r²SCAN molecular dynamics run on β-Si3N4(0001) with 6.0 NH2 and 6.0 NH per nm², then modified (added HCl: 0.7 per nm²), recoil ejection of Cl from the surface, kick along the outward normal to the Cl atom, which has no covalent bonds to the surface and is outermost, 1.50 nm² cell at 0 K, one trajectory after a recoil of 5.736 eV finished: kinetic energy of Cl along the surface normal at t = 10.3 fs = 5.51 eV, kinetic energy of Cl along the surface normal at t = 19.3 fs = 5.10 eV, kinetic energy of Cl along the surface normal at t = 28.3 fs = 4.67 eV, kinetic energy of Cl along the surface normal at t = 38.8 fs = 4.24 eV, kinetic energy of Cl along the surface normal at t = 49.3 fs = 3.90 eV
r²SCAN molecular dynamics run on Cl-modified H-Si(111) (originally one H on each top Si, 0.9 Cl/nm² in place of H), recoil ejection of Cl from the surface, kick along the outward normal to the Cl atom, which has 1 Cl-Si bond to the surface and is outermost, 1.15 nm² cell at 0 K, one trajectory after a recoil of 4.894 eV finished: kinetic energy of Cl along the surface normal at t = 10.29 fs = 3.95 eV, kinetic energy of Cl along the surface normal at t = 22.83 fs = 2.65 eV, kinetic energy of Cl along the surface normal at t = 38.23 fs = 1.63 eV, kinetic energy of Cl along the surface normal at t = 55.83 fs = 1.02 eV, kinetic energy of Cl along the surface normal at t = 80.03 fs = 0.73 eV
r²SCAN molecular dynamics run on α-cristobalite SiO2(101) with 4.9 Cl per nm², recoil ejection of Cl from the surface, kick along the outward normal to the Cl atom, which has 1 Cl-Si bond to the surface and is outermost, 1.63 nm² cell at 0 K, one trajectory after a recoil of 5.918 eV finished: kinetic energy of Cl along the surface normal at t = 9.56 fs = 4.67 eV, kinetic energy of Cl along the surface normal at t = 21.3 fs = 2.91 eV, kinetic energy of Cl along the surface normal at t = 36.59 fs = 1.51 eV, kinetic energy of Cl along the surface normal at t = 54.59 fs = 0.84 eV, kinetic energy of Cl along the surface normal at t = 84.59 fs = 0.41 eV